DFT results

r²SCAN gives Na2TiOS2 (space group P21/c) a net magnetization of 0.00 μB/atom.
r²SCAN gives TaRu2 (space group Pnma) an average volume per atom of 15.0 Å³/atom.
r²SCAN+rVV10 predicts that AsS2 (space group C2/m) has a net magnetization of 0.00 μB/atom.
r²SCAN+rVV10 predicts that MgCd2Se2S (space group Cmc21) (remark: no self-trapped carrier was found) has a hole self-trapping energy of 0.00 eV.
r²SCAN+U gives Sr12MgCo5Si12O42 (space group P1) a shear modulus of elasticity of 44 GPa and an E of 114 GPa.
r²SCAN+rVV10 gives Ag16Sn7ReTe8S16 (space group Fmm2) a calculated density of 5.60 g/cm3, an E_compound − E_competing phases of 107 meV atom⁻¹ and an energy of cohesion of 3.37 eV per atom.
r²SCAN predicts that Ba13Nb14O42 (space group P-1) has a bulk modulus B_0 of 187 GPa.
derived from HSE06, and from the study of self-trapping (r²SCAN+rVV10, with the carrier's self-interaction removed), with any spin-orbit correction predicts that MgAlON (space group R3m) has a calculated band gap (including any spin-orbit correction) minus the self-trapped hole level depth of 3.31 eV.